When SrCaCo8Sn4 (I422) is calculated with TPSS, the density of states within about 0.4 eV of the Fermi level is 1.103 states/eV per atom, the spin polarisation near the Fermi level is -52.96 % and the largest spin moment on one atom is 1.451 μB.